Relaxed structures from a DFT study of the Mo adatom on Si-terminated C11b MoSi2(112)

They can include metastable forms and reference structures, such as a clean host or a free molecule. Learned potentials proposed many of the starting structures, and made any amorphous part.

A slab (Mo61Si150), relaxed in r2SCAN with the first 90 atoms held:
211
Lattice="13.5521 13.584 0 -13.5521 9.056 0 0 0 24" pbc="T T F"
Si -1.136 2.264 6.5
Si -5.653 6.792 6.5
Si -1.136 6.792 6.5
Si 3.382 6.792 6.5
Si -10.17 11.32 6.5
Si -5.653 11.32 6.5
Si -1.136 11.32 6.5
Si 3.382 11.32 6.5
Si 7.899 11.32 6.5
Si -5.653 15.848 6.5
Si -1.136 15.848 6.5
Si 3.382 15.848 6.5
Si 7.899 15.848 6.5
Si -1.136 20.376 6.5
Si 3.382 20.376 6.5
Si -2.29 4.528 7.168
Si 2.228 4.528 7.168
Si -11.325 9.056 7.168
Si -6.807 9.056 7.168
Si -2.29 9.056 7.168
Si 2.228 9.056 7.168
Si 6.745 9.056 7.168
Si -6.807 13.584 7.168
Si -2.29 13.584 7.168
Si 2.228 13.584 7.168
Si 6.745 13.584 7.168
Si 11.262 13.584 7.168
Si -2.29 18.112 7.168
Si 2.228 18.112 7.168
Si 6.745 18.112 7.168
Mo 1.113 2.264 7.814
Mo -7.921 6.792 7.814
Mo -3.404 6.792 7.814
Mo 1.113 6.792 7.814
Mo 5.631 6.792 7.814
Mo -7.921 11.32 7.814
Mo -3.404 11.32 7.814
Mo 1.113 11.32 7.814
Mo 5.631 11.32 7.814
Mo 10.148 11.32 7.814
Mo -3.404 15.848 7.814
Mo 1.113 15.848 7.814
Mo 5.631 15.848 7.814
Mo 10.148 15.848 7.814
Mo 1.113 20.376 7.814
Si -0.001 0 8.459
Si -4.518 4.528 8.459
Si -0.001 4.528 8.459
Si 4.516 4.528 8.459
Si -9.036 9.056 8.459
Si -4.518 9.056 8.459
Si -0.001 9.056 8.459
Si 4.516 9.056 8.459
Si 9.034 9.056 8.459
Si -4.518 13.584 8.459
Si -0.001 13.584 8.459
Si 4.516 13.584 8.459
Si 9.034 13.584 8.459
Si -0.001 18.112 8.459
Si 4.516 18.112 8.459
Si -1.155 2.264 9.128
Si -5.672 6.792 9.128
Si -1.155 6.792 9.128
Si 3.362 6.792 9.128
Si -10.19 11.32 9.128
Si -5.672 11.32 9.128
Si -1.155 11.32 9.128
Si 3.362 11.32 9.128
Si 7.88 11.32 9.128
Si -5.672 15.848 9.128
Si -1.155 15.848 9.128
Si 3.362 15.848 9.128
Si 7.88 15.848 9.128
Si -1.155 20.376 9.128
Si 3.362 20.376 9.128
Mo -2.269 4.528 9.773
Mo 2.248 4.528 9.773
Mo -11.304 9.056 9.773
Mo -6.787 9.056 9.773
Mo -2.269 9.056 9.773
Mo 2.248 9.056 9.773
Mo 6.765 9.056 9.773
Mo -6.787 13.584 9.773
Mo -2.269 13.584 9.773
Mo 2.248 13.584 9.773
Mo 6.765 13.584 9.773
Mo 11.283 13.584 9.773
Mo -2.269 18.112 9.773
Mo 2.248 18.112 9.773
Mo 6.765 18.112 9.773
Si 1.11 2.265 10.401
Si -7.912 6.795 10.422
Si -3.404 6.781 10.41
Si 1.118 6.795 10.412
Si 5.638 6.802 10.412
Si -7.925 11.331 10.362
Si -3.394 11.317 10.408
Si 1.12 11.323 10.412
Si 5.636 11.326 10.414
Si 10.151 11.315 10.411
Si -3.401 15.841 10.415
Si 10.149 15.845 10.412
Si 1.117 15.851 10.414
Si 5.636 15.853 10.413
Si 1.117 20.376 10.409
Si -4.545 4.524 11.093
Si -0.027 4.527 11.089
Si 4.493 4.557 11.072
Si -4.542 9.044 11.061
Si -9.058 9.057 11.07
Si -0.02 9.055 11.088
Si 4.492 9.063 11.09
Si 9.012 9.052 11.092
Si -4.548 13.584 11.103
Si -0.025 13.583 11.093
Si 4.493 13.587 11.091
Si 9.011 13.581 11.091
Si 13.527 13.581 11.088
Si -0.023 18.107 11.093
Si 4.495 18.113 11.096
Mo -1.14 2.263 11.732
Mo -1.144 6.787 11.728
Mo 3.372 6.802 11.729
Mo -5.663 11.318 11.731
Mo -1.142 11.324 11.735
Mo 3.375 11.323 11.738
Mo 7.893 11.311 11.734
Mo -5.659 15.837 11.744
Mo -1.146 15.845 11.739
Mo 3.374 15.849 11.738
Mo 7.889 15.837 11.737
Mo -1.138 20.376 11.737
Mo -10.163 6.803 11.756
Mo -5.661 6.779 11.756
Mo -10.178 11.339 11.758
Si -2.295 4.506 12.316
Si 2.208 4.55 12.318
Si -2.277 9.03 12.302
Si -11.334 9.081 12.324
Si -6.808 9.086 12.305
Si 2.222 9.07 12.317
Si 6.743 9.066 12.319
Si -6.809 13.611 12.342
Si -2.298 13.559 12.324
Si 2.224 13.602 12.318
Si 6.745 13.589 12.318
Si 11.26 13.564 12.317
Si -2.293 18.088 12.322
Si 2.228 18.136 12.325
Si 6.738 18.135 12.331
Si -7.931 11.376 12.969
Si -3.375 6.784 13.145
Si -3.382 2.261 13.19
Si 1.099 2.266 13.172
Si -7.886 6.767 13.242
Si 1.119 6.788 13.198
Si 5.641 6.785 13.197
Si -3.377 11.321 13.163
Si 1.129 11.31 13.187
Si 5.646 11.299 13.188
Si 10.164 11.323 13.188
Si -3.398 15.847 13.194
Si 1.124 15.834 13.184
Si 5.644 15.819 13.168
Si 1.112 20.374 13.165
Mo -4.569 4.5 13.647
Mo -0.054 4.532 13.644
Mo 4.453 4.562 13.6
Mo -4.583 9.034 13.594
Mo 8.982 9.037 13.644
Mo -9.049 9.117 13.621
Mo -0.047 9.063 13.634
Mo 4.459 9.062 13.643
Mo -0.061 13.59 13.649
Mo 4.464 13.583 13.643
Mo 8.983 13.56 13.641
Mo 13.499 13.591 13.638
Mo -0.052 18.121 13.645
Mo 4.458 18.106 13.647
Mo -4.613 13.527 13.688
Si -1.13 2.319 14.315
Si 3.369 6.76 14.305
Si -1.147 6.851 14.312
Si -5.653 11.208 14.33
Si 7.913 11.244 14.314
Si 3.387 11.265 14.317
Si -1.116 11.377 14.316
Si -5.646 15.79 14.327
Si 3.402 15.776 14.317
Si 7.933 15.752 14.316
Si -1.128 15.91 14.318
Si 3.407 20.345 14.318
Si -1.123 20.441 14.315
Si -5.522 6.668 14.449
Si -10.199 11.309 14.371
Si -2.382 9.366 14.727
Si 2.173 4.422 14.771
Si -2.356 4.757 14.766
Mo -6.841 8.711 14.824
Si -11.385 8.842 14.773
Si 6.656 8.767 14.764
Si 2.146 8.851 14.768
Si 2.144 13.302 14.759
Si 6.658 13.261 14.758
Si -2.395 13.902 14.767
Si 11.187 13.851 14.761
Si 6.644 17.698 14.756
Si 2.137 17.766 14.76
Si -2.374 18.422 14.764
Si -6.953 13.293 14.854
Si -7.883 10.946 15.497

A slab (Mo61Si150), relaxed in r2SCAN with the first 90 atoms held:
211
Lattice="13.5521 13.584 0 -13.5521 9.056 0 0 0 24" pbc="T T F"
Si -1.136 2.264 6.5
Si -5.653 6.792 6.5
Si -1.136 6.792 6.5
Si 3.382 6.792 6.5
Si -10.17 11.32 6.5
Si -5.653 11.32 6.5
Si -1.136 11.32 6.5
Si 3.382 11.32 6.5
Si 7.899 11.32 6.5
Si -5.653 15.848 6.5
Si -1.136 15.848 6.5
Si 3.382 15.848 6.5
Si 7.899 15.848 6.5
Si -1.136 20.376 6.5
Si 3.382 20.376 6.5
Si -2.29 4.528 7.168
Si 2.228 4.528 7.168
Si -11.325 9.056 7.168
Si -6.807 9.056 7.168
Si -2.29 9.056 7.168
Si 2.228 9.056 7.168
Si 6.745 9.056 7.168
Si -6.807 13.584 7.168
Si -2.29 13.584 7.168
Si 2.228 13.584 7.168
Si 6.745 13.584 7.168
Si 11.262 13.584 7.168
Si -2.29 18.112 7.168
Si 2.228 18.112 7.168
Si 6.745 18.112 7.168
Mo 1.113 2.264 7.814
Mo -7.921 6.792 7.814
Mo -3.404 6.792 7.814
Mo 1.113 6.792 7.814
Mo 5.631 6.792 7.814
Mo -7.921 11.32 7.814
Mo -3.404 11.32 7.814
Mo 1.113 11.32 7.814
Mo 5.631 11.32 7.814
Mo 10.148 11.32 7.814
Mo -3.404 15.848 7.814
Mo 1.113 15.848 7.814
Mo 5.631 15.848 7.814
Mo 10.148 15.848 7.814
Mo 1.113 20.376 7.814
Si -0.001 0 8.459
Si -4.518 4.528 8.459
Si -0.001 4.528 8.459
Si 4.516 4.528 8.459
Si -9.036 9.056 8.459
Si -4.518 9.056 8.459
Si -0.001 9.056 8.459
Si 4.516 9.056 8.459
Si 9.034 9.056 8.459
Si -4.518 13.584 8.459
Si -0.001 13.584 8.459
Si 4.516 13.584 8.459
Si 9.034 13.584 8.459
Si -0.001 18.112 8.459
Si 4.516 18.112 8.459
Si -1.155 2.264 9.128
Si -5.672 6.792 9.128
Si -1.155 6.792 9.128
Si 3.362 6.792 9.128
Si -10.19 11.32 9.128
Si -5.672 11.32 9.128
Si -1.155 11.32 9.128
Si 3.362 11.32 9.128
Si 7.88 11.32 9.128
Si -5.672 15.848 9.128
Si -1.155 15.848 9.128
Si 3.362 15.848 9.128
Si 7.88 15.848 9.128
Si -1.155 20.376 9.128
Si 3.362 20.376 9.128
Mo -2.269 4.528 9.773
Mo 2.248 4.528 9.773
Mo -11.304 9.056 9.773
Mo -6.787 9.056 9.773
Mo -2.269 9.056 9.773
Mo 2.248 9.056 9.773
Mo 6.765 9.056 9.773
Mo -6.787 13.584 9.773
Mo -2.269 13.584 9.773
Mo 2.248 13.584 9.773
Mo 6.765 13.584 9.773
Mo 11.283 13.584 9.773
Mo -2.269 18.112 9.773
Mo 2.248 18.112 9.773
Mo 6.765 18.112 9.773
Si -7.923 11.315 10.331
Si 1.095 2.259 10.386
Si -7.916 6.788 10.406
Si -3.399 6.79 10.422
Si 1.122 6.787 10.417
Si 5.637 6.802 10.418
Si -3.405 11.321 10.4
Si 1.123 11.314 10.414
Si 5.635 11.323 10.416
Si 10.153 11.319 10.413
Si -3.396 15.849 10.415
Si 1.121 15.845 10.412
Si 5.636 15.848 10.414
Si 10.148 15.846 10.409
Si 1.115 20.367 10.409
Si -4.543 4.53 11.095
Si -0.019 4.53 11.094
Si 4.494 4.541 11.096
Si -9.059 9.04 11.08
Si -0.023 9.048 11.092
Si -4.55 9.051 11.111
Si 4.494 9.059 11.094
Si 9.014 9.066 11.089
Si -4.536 13.594 11.086
Si -0.017 13.586 11.089
Si 4.494 13.584 11.091
Si 9.009 13.584 11.089
Si 13.525 13.578 11.085
Si -0.021 18.113 11.087
Si 4.494 18.104 11.087
Mo -1.139 2.264 11.732
Mo -1.145 6.79 11.738
Mo 3.38 6.795 11.736
Mo -10.201 11.319 11.738
Mo -1.143 11.318 11.733
Mo 3.375 11.324 11.734
Mo 7.891 11.319 11.733
Mo 7.893 15.843 11.733
Mo -5.66 15.86 11.733
Mo -1.134 15.855 11.73
Mo 3.377 15.851 11.732
Mo -1.143 20.376 11.73
Mo 3.375 20.362 11.721
Mo -5.676 6.794 11.765
Mo -5.685 11.32 11.844
Si -2.291 4.51 12.319
Si 2.239 4.527 12.333
Si -11.336 9.004 12.303
Si -2.296 9.036 12.335
Si 2.228 9.041 12.316
Si 6.743 9.075 12.319
Si -2.267 13.587 12.319
Si 2.228 13.572 12.316
Si 6.742 13.598 12.315
Si 11.251 13.568 12.311
Si -2.288 18.105 12.313
Si 2.225 18.101 12.318
Si 6.743 18.116 12.322
Si -6.82 9.062 12.396
Si -6.774 13.652 12.357
Si -8.016 11.401 12.783
Si 1.1 2.293 13.138
Si -7.937 6.751 13.133
Si -3.32 11.34 13.084
Si -3.385 2.272 13.196
Si -3.382 6.823 13.18
Si 1.139 6.799 13.215
Si 5.649 6.79 13.213
Si 1.131 11.334 13.204
Si 5.645 11.308 13.194
Si 10.164 11.334 13.19
Si 5.647 15.829 13.188
Si -3.363 15.9 13.184
Si 1.139 15.866 13.19
Si 1.118 20.386 13.209
Mo -4.568 4.515 13.644
Mo -0.045 4.522 13.644
Mo -9.143 8.983 13.617
Mo -0.046 9.045 13.64
Mo 4.465 9.064 13.646
Mo 8.989 9.062 13.639
Mo -0.037 13.585 13.644
Mo 4.465 13.594 13.643
Mo 8.983 13.575 13.64
Mo 13.479 13.587 13.627
Mo -4.492 13.652 13.626
Mo -0.049 18.115 13.636
Mo 4.465 18.109 13.64
Mo -4.572 9.079 13.675
Mo -9.041 13.574 13.667
Si -1.136 2.327 14.313
Si -5.559 6.712 14.346
Si -10.182 6.82 14.304
Si 3.396 6.827 14.319
Si -1.124 6.852 14.322
Si 7.906 11.262 14.313
Si -1.11 11.373 14.328
Si 3.398 11.381 14.315
Si -5.631 15.808 14.316
Si 7.915 15.776 14.313
Si -1.09 15.936 14.312
Si 3.394 15.906 14.314
Si -1.126 20.442 14.314
Si -9.95 11.303 14.432
Si -5.068 11.495 14.649
Si -11.454 9.463 14.696
Si 2.178 4.717 14.776
Si -2.361 4.806 14.758
Si 6.673 8.791 14.764
Si -2.354 9.315 14.79
Si 2.151 9.342 14.752
Si -6.772 13.28 14.812
Si 6.665 13.295 14.756
Si 2.156 13.867 14.757
Si 11.185 13.851 14.753
Si -2.323 13.951 14.768
Si 6.658 17.78 14.759
Si -2.366 18.408 14.756
Si 2.144 18.368 14.766
Si -7.044 8.403 14.9
Mo -7.292 10.811 14.908

A slab (Mo61Si150), relaxed in r2SCAN with the first 90 atoms held:
211
Lattice="13.5521 13.584 0 -13.5521 9.056 0 0 0 24" pbc="T T F"
Si -1.136 2.264 6.5
Si -5.653 6.792 6.5
Si -1.136 6.792 6.5
Si 3.382 6.792 6.5
Si -10.17 11.32 6.5
Si -5.653 11.32 6.5
Si -1.136 11.32 6.5
Si 3.382 11.32 6.5
Si 7.899 11.32 6.5
Si -5.653 15.848 6.5
Si -1.136 15.848 6.5
Si 3.382 15.848 6.5
Si 7.899 15.848 6.5
Si -1.136 20.376 6.5
Si 3.382 20.376 6.5
Si -2.29 4.528 7.168
Si 2.228 4.528 7.168
Si -11.325 9.056 7.168
Si -6.807 9.056 7.168
Si -2.29 9.056 7.168
Si 2.228 9.056 7.168
Si 6.745 9.056 7.168
Si -6.807 13.584 7.168
Si -2.29 13.584 7.168
Si 2.228 13.584 7.168
Si 6.745 13.584 7.168
Si 11.262 13.584 7.168
Si -2.29 18.112 7.168
Si 2.228 18.112 7.168
Si 6.745 18.112 7.168
Mo 1.113 2.264 7.814
Mo -7.921 6.792 7.814
Mo -3.404 6.792 7.814
Mo 1.113 6.792 7.814
Mo 5.631 6.792 7.814
Mo -7.921 11.32 7.814
Mo -3.404 11.32 7.814
Mo 1.113 11.32 7.814
Mo 5.631 11.32 7.814
Mo 10.148 11.32 7.814
Mo -3.404 15.848 7.814
Mo 1.113 15.848 7.814
Mo 5.631 15.848 7.814
Mo 10.148 15.848 7.814
Mo 1.113 20.376 7.814
Si -0.001 0 8.459
Si -4.518 4.528 8.459
Si -0.001 4.528 8.459
Si 4.516 4.528 8.459
Si -9.036 9.056 8.459
Si -4.518 9.056 8.459
Si -0.001 9.056 8.459
Si 4.516 9.056 8.459
Si 9.034 9.056 8.459
Si -4.518 13.584 8.459
Si -0.001 13.584 8.459
Si 4.516 13.584 8.459
Si 9.034 13.584 8.459
Si -0.001 18.112 8.459
Si 4.516 18.112 8.459
Si -1.155 2.264 9.128
Si -5.672 6.792 9.128
Si -1.155 6.792 9.128
Si 3.362 6.792 9.128
Si -10.19 11.32 9.128
Si -5.672 11.32 9.128
Si -1.155 11.32 9.128
Si 3.362 11.32 9.128
Si 7.88 11.32 9.128
Si -5.672 15.848 9.128
Si -1.155 15.848 9.128
Si 3.362 15.848 9.128
Si 7.88 15.848 9.128
Si -1.155 20.376 9.128
Si 3.362 20.376 9.128
Mo -2.269 4.528 9.773
Mo 2.248 4.528 9.773
Mo -11.304 9.056 9.773
Mo -6.787 9.056 9.773
Mo -2.269 9.056 9.773
Mo 2.248 9.056 9.773
Mo 6.765 9.056 9.773
Mo -6.787 13.584 9.773
Mo -2.269 13.584 9.773
Mo 2.248 13.584 9.773
Mo 6.765 13.584 9.773
Mo 11.283 13.584 9.773
Mo -2.269 18.112 9.773
Mo 2.248 18.112 9.773
Mo 6.765 18.112 9.773
Si 1.122 2.257 10.422
Si -7.912 6.787 10.41
Si -3.399 6.788 10.422
Si 1.118 6.79 10.412
Si 5.637 6.787 10.414
Si -7.917 11.316 10.415
Si -3.4 11.315 10.416
Si 1.117 11.319 10.412
Si 5.638 11.318 10.414
Si 10.151 11.317 10.409
Si -3.399 15.841 10.416
Si 1.117 15.848 10.413
Si 5.639 15.844 10.415
Si 10.153 15.845 10.415
Si 1.114 20.379 10.405
Si -9.064 9.045 11.021
Si -4.543 4.531 11.101
Si -0.021 4.528 11.094
Si 4.494 4.53 11.094
Si -4.54 9.059 11.076
Si -0.024 9.057 11.089
Si 4.494 9.057 11.088
Si 9.014 9.056 11.088
Si -4.544 13.583 11.098
Si -0.025 13.585 11.091
Si 4.494 13.584 11.089
Si 9.015 13.584 11.092
Si 13.531 13.586 11.105
Si -0.025 18.11 11.09
Si 4.493 18.108 11.088
Mo -1.139 2.272 11.736
Mo -1.138 6.792 11.734
Mo 3.375 6.804 11.731
Mo -5.666 11.329 11.736
Mo -1.141 11.326 11.737
Mo 3.377 11.324 11.739
Mo 7.895 11.324 11.735
Mo -1.143 15.85 11.738
Mo 3.377 15.842 11.737
Mo 7.896 15.848 11.739
Mo -5.656 15.854 11.736
Mo -1.146 20.376 11.732
Mo 3.36 20.354 11.713
Mo -5.667 6.788 11.769
Mo -10.177 11.309 11.794
Si -2.289 4.522 12.314
Si 2.223 4.508 12.32
Si -2.292 9.036 12.311
Si 2.227 9.054 12.31
Si 6.748 9.051 12.312
Si -6.814 13.567 12.324
Si -2.297 13.57 12.319
Si 2.226 13.587 12.313
Si 6.75 13.571 12.314
Si 11.264 13.579 12.319
Si -2.291 18.099 12.317
Si 2.224 18.12 12.311
Si 6.744 18.094 12.312
Si -11.348 9.055 12.386
Si -6.773 9.06 12.368
Si -7.932 6.794 13.148
Si 1.1 20.365 13.125
Si -3.388 2.297 13.204
Si 1.113 2.257 13.217
Si -3.408 6.817 13.198
Si 1.132 6.819 13.176
Si 5.654 6.827 13.175
Si -7.879 11.336 13.202
Si -3.399 11.342 13.168
Si 1.128 11.334 13.182
Si 5.65 11.343 13.184
Si 10.169 11.345 13.19
Si 1.13 15.845 13.181
Si -3.397 15.861 13.191
Si 5.653 15.859 13.191
Mo -9.089 9.02 13.549
Mo -0.048 4.542 13.644
Mo 4.47 4.573 13.629
Mo -4.54 9.056 13.605
Mo -0.043 9.062 13.642
Mo 4.464 9.072 13.645
Mo 8.986 9.063 13.638
Mo -0.053 13.594 13.647
Mo 4.465 13.582 13.646
Mo 8.991 13.591 13.646
Mo 13.504 13.581 13.649
Mo -0.047 18.119 13.647
Mo 4.464 18.102 13.641
Mo -4.588 4.537 13.659
Mo -4.594 13.569 13.658
Si -1.111 2.331 14.313
Si -1.117 6.868 14.305
Si 3.413 6.871 14.306
Si -1.119 11.392 14.317
Si 3.383 11.356 14.315
Si 7.918 11.393 14.314
Si 3.385 15.817 14.313
Si -5.637 15.936 14.316
Si -1.123 15.915 14.318
Si 7.909 15.905 14.32
Si 3.387 20.329 14.27
Si -1.106 20.444 14.318
Si -5.794 7.045 14.415
Si -5.629 11.262 14.373
Si -10.107 11.45 14.393
Si -6.868 4.76 14.739
Si -2.375 4.851 14.746
Si 2.147 4.886 14.744
Si -2.372 9.377 14.739
Si 2.154 9.259 14.758
Si 6.672 9.366 14.751
Si 2.154 13.585 14.772
Si -6.897 13.94 14.752
Si -2.396 13.903 14.758
Si 6.669 13.879 14.757
Si 11.205 13.865 14.753
Si 2.157 17.901 14.759
Si -2.376 18.438 14.752
Si -11.381 8.694 14.947
Mo -7.155 9.349 15.009
Si -9.554 9.793 15.988

A slab (Mo61Si150), relaxed in r2SCAN with the first 90 atoms held:
211
Lattice="13.5521 13.584 0 -13.5521 9.056 0 0 0 24" pbc="T T F"
Si -1.136 2.264 6.5
Si -5.653 6.792 6.5
Si -1.136 6.792 6.5
Si 3.382 6.792 6.5
Si -10.17 11.32 6.5
Si -5.653 11.32 6.5
Si -1.136 11.32 6.5
Si 3.382 11.32 6.5
Si 7.899 11.32 6.5
Si -5.653 15.848 6.5
Si -1.136 15.848 6.5
Si 3.382 15.848 6.5
Si 7.899 15.848 6.5
Si -1.136 20.376 6.5
Si 3.382 20.376 6.5
Si -2.29 4.528 7.168
Si 2.228 4.528 7.168
Si -11.325 9.056 7.168
Si -6.807 9.056 7.168
Si -2.29 9.056 7.168
Si 2.228 9.056 7.168
Si 6.745 9.056 7.168
Si -6.807 13.584 7.168
Si -2.29 13.584 7.168
Si 2.228 13.584 7.168
Si 6.745 13.584 7.168
Si 11.262 13.584 7.168
Si -2.29 18.112 7.168
Si 2.228 18.112 7.168
Si 6.745 18.112 7.168
Mo 1.113 2.264 7.814
Mo -7.921 6.792 7.814
Mo -3.404 6.792 7.814
Mo 1.113 6.792 7.814
Mo 5.631 6.792 7.814
Mo -7.921 11.32 7.814
Mo -3.404 11.32 7.814
Mo 1.113 11.32 7.814
Mo 5.631 11.32 7.814
Mo 10.148 11.32 7.814
Mo -3.404 15.848 7.814
Mo 1.113 15.848 7.814
Mo 5.631 15.848 7.814
Mo 10.148 15.848 7.814
Mo 1.113 20.376 7.814
Si -0.001 0 8.459
Si -4.518 4.528 8.459
Si -0.001 4.528 8.459
Si 4.516 4.528 8.459
Si -9.036 9.056 8.459
Si -4.518 9.056 8.459
Si -0.001 9.056 8.459
Si 4.516 9.056 8.459
Si 9.034 9.056 8.459
Si -4.518 13.584 8.459
Si -0.001 13.584 8.459
Si 4.516 13.584 8.459
Si 9.034 13.584 8.459
Si -0.001 18.112 8.459
Si 4.516 18.112 8.459
Si -1.155 2.264 9.128
Si -5.672 6.792 9.128
Si -1.155 6.792 9.128
Si 3.362 6.792 9.128
Si -10.19 11.32 9.128
Si -5.672 11.32 9.128
Si -1.155 11.32 9.128
Si 3.362 11.32 9.128
Si 7.88 11.32 9.128
Si -5.672 15.848 9.128
Si -1.155 15.848 9.128
Si 3.362 15.848 9.128
Si 7.88 15.848 9.128
Si -1.155 20.376 9.128
Si 3.362 20.376 9.128
Mo -2.269 4.528 9.773
Mo 2.248 4.528 9.773
Mo -11.304 9.056 9.773
Mo -6.787 9.056 9.773
Mo -2.269 9.056 9.773
Mo 2.248 9.056 9.773
Mo 6.765 9.056 9.773
Mo -6.787 13.584 9.773
Mo -2.269 13.584 9.773
Mo 2.248 13.584 9.773
Mo 6.765 13.584 9.773
Mo 11.283 13.584 9.773
Mo -2.269 18.112 9.773
Mo 2.248 18.112 9.773
Mo 6.765 18.112 9.773
Si 1.116 2.26 10.408
Si -7.917 6.793 10.414
Si -3.398 6.787 10.419
Si 1.119 6.79 10.412
Si 5.637 6.788 10.415
Si -7.913 11.323 10.418
Si -3.401 11.314 10.421
Si 1.117 11.32 10.412
Si 5.637 11.318 10.413
Si 10.157 11.316 10.413
Si -3.4 15.838 10.417
Si 1.117 15.847 10.414
Si 5.637 15.85 10.415
Si 10.151 15.846 10.412
Si 1.124 20.382 10.425
Si -9.066 9.072 11.015
Si -4.545 4.525 11.101
Si -0.024 4.529 11.088
Si 4.495 4.531 11.092
Si -4.536 9.053 11.072
Si -0.024 9.055 11.089
Si 4.494 9.057 11.09
Si 9.015 9.052 11.09
Si -4.546 13.576 11.103
Si -0.025 13.582 11.092
Si 4.494 13.585 11.088
Si 9.014 13.583 11.091
Si 13.53 13.584 11.105
Si -0.024 18.11 11.094
Si 4.494 18.111 11.095
Mo -1.145 2.272 11.728
Mo -5.667 6.779 11.747
Mo -1.138 6.787 11.735
Mo 3.377 6.8 11.737
Mo -10.189 11.343 11.72
Mo -1.141 11.325 11.735
Mo 3.378 11.32 11.739
Mo 7.897 11.317 11.736
Mo -5.656 15.847 11.738
Mo -1.145 15.845 11.735
Mo 3.374 15.838 11.732
Mo 7.895 15.841 11.736
Mo -1.14 20.378 11.74
Mo -10.179 6.801 11.788
Mo -5.668 11.322 11.753
Si -2.296 4.516 12.314
Si 2.224 4.523 12.312
Si -2.292 9.038 12.311
Si 6.75 9.046 12.314
Si 2.227 9.057 12.311
Si -6.817 13.565 12.323
Si -2.299 13.56 12.32
Si 2.226 13.59 12.314
Si 6.75 13.572 12.313
Si 11.266 13.579 12.319
Si -2.286 18.09 12.319
Si 2.222 18.134 12.319
Si 6.742 18.119 12.319
Si -11.353 9.064 12.383
Si -6.768 9.051 12.351
Si 1.094 2.286 13.131
Si -3.388 2.289 13.207
Si -7.892 6.79 13.198
Si -3.404 6.804 13.189
Si 1.128 6.81 13.181
Si 5.655 6.808 13.195
Si -7.897 11.331 13.226
Si -3.411 11.332 13.194
Si 1.127 11.322 13.182
Si 5.652 11.324 13.183
Si 10.164 11.336 13.18
Si -3.4 15.849 13.198
Si 1.128 15.835 13.175
Si 5.658 15.832 13.18
Si 1.126 20.388 13.244
Mo -9.096 9.09 13.538
Mo -0.051 4.531 13.645
Mo 4.456 4.547 13.642
Mo -4.539 9.041 13.593
Mo -0.044 9.059 13.641
Mo 4.466 9.063 13.648
Mo 8.988 9.055 13.645
Mo -0.053 13.589 13.647
Mo 4.47 13.574 13.646
Mo 8.989 13.578 13.647
Mo -0.048 18.107 13.642
Mo 4.478 18.076 13.634
Mo -4.596 4.531 13.662
Mo -4.6 13.561 13.666
Mo 13.504 13.608 13.651
Si -1.127 2.332 14.31
Si 3.39 6.847 14.312
Si -1.129 6.863 14.31
Si 3.38 11.315 14.316
Si -10.154 11.377 14.27
Si -1.128 11.381 14.311
Si 7.898 11.354 14.311
Si 3.396 15.787 14.306
Si 7.899 15.826 14.312
Si -5.655 15.906 14.317
Si -1.125 15.907 14.313
Si -1.111 20.454 14.315
Si -5.703 6.923 14.385
Si -5.694 11.178 14.397
Si 3.412 20.242 14.396
Si -2.381 9.355 14.744
Si -2.377 4.824 14.751
Si 2.143 4.803 14.753
Si 2.155 9.135 14.768
Si 6.682 9.25 14.766
Si 2.153 13.452 14.77
Si 6.681 13.658 14.774
Si -6.893 13.843 14.762
Si -2.394 13.894 14.757
Si 11.209 13.852 14.757
Si 2.156 17.811 14.754
Si 6.674 17.965 14.763
Si -2.362 18.432 14.755
Si -11.372 9.427 14.947
Mo -7.139 9.012 14.972
Si -9.523 8.299 15.965
